Simulation summary

At the HSE06 level, hexagonal MnCo7 in P-6m2, #187 (remark: doubtful: it relaxed to a cell whose proportions differ from the given one's by over 8%) shows a density of states within about 0.2 eV of the Fermi level of 0.222 states/eV per atom, a spin polarisation near the Fermi level of 15.36 % and a largest spin moment on one atom of 4.030 μB.
At the optB88-vdW level, infinite-layer SrCuO2 shows a density of states within about 0.2 eV of the Fermi level of 0.174 states/eV per atom and a mean Fermi velocity of 6.911 10⁵ m/s.
According to vdW-DF3-opt1, rhombohedral Hg4AgCuAl2 in R-3m, #166 has a density of states within about 0.2 eV of the Fermi level of 0.302 states/eV per atom.
At the HSE06 level, monoclinic PdPtB in P2/m, #10 (biaxial ε∥ = +0.75%, (001) plane) shows a density of states within about 0.2 eV of the Fermi level of 0.208 states/eV per atom, an energy relative to the unstrained cell of 0.859 meV/atom and a mean in-plane stress, positive in tension of 1.378 GPa.
At the SCAN level, tetragonal Tl2NiH4 in I4/mmm, #139 shows a density of states within about 0.2 eV of the Fermi level of 0.224 states/eV per atom.
According to WC, monoclinic Y4SnBiS2 in P2/m, #10 has a density of states within about 0.2 eV of the Fermi level of 0.380 states/eV per atom.
At the r2SCAN level, trigonal Zr2N2Te in P-3m1, #164 (+1.5% [11-20] uniaxial strain) shows a density of states within about 0.2 eV of the Fermi level of 0.105 states/eV per atom, an energy relative to the unstrained cell of 1.980 meV/atom and a uniaxial stress, positive in tension of 2.579 GPa.
At the rMS-RPBEl level, tetragonal WAs in I4_1md, #109 (cell parameters taken from WP) shows a density of states within about 0.2 eV of the Fermi level of 0.539 states/eV per atom and a mean Fermi velocity of 4.726 10⁵ m/s.